Calculated properties

crystal & system & functional & remark & TS energy (relative to the isolated molecule and bare glass) [eV] \\
\hline
amorphous As2Se3 & reaction As-Se + HCl → As-Cl + H-Se of one molecule with one As-Se bond, mean over 3 typical bonds & r2SCAN+rVV10 & barely checked against measurements; a learned potential made the glass; probably about 0.2 eV too low, to judge by coupled cluster on molecules; many such bonds gave no path; at some sites it includes a lasting rearrangement of the glass; at some sites a higher saddle may lie on the way & 1.01 \\